| crystal | space group | theory | remark | result |
|---|---|---|---|---|
| trigonal SrZnBiH | P3m1, #156 | GLLB-SC | - | reciprocal of the direction-averaged inverse hole effective mass 0.064 m₀ |
| monoclinic ordered Na0.5Li0.5Ta0.5Nb0.5Te2 | C2/m, #12 | PBEsol | - | reciprocal of the direction-averaged inverse hole effective mass 0.938 m₀; mixing enthalpy with respect to P-3m1 NaLiNb2Te4 and P-3m1 NaLiTa2Te4 -1.051 meV/atom |
| monoclinic Tl2ReBr6 | C2/m, #12 | r²SCAN+rVV10 | not the ground state; doubtful | reciprocal of the direction-averaged inverse hole effective mass 1.484 m₀ |
| orthorhombic ordered Cs1.5Rb0.5TlCl5 | Pmm2, #25 | PBEsol | doubtful | reciprocal of the direction-averaged inverse hole effective mass 1.893 m₀ |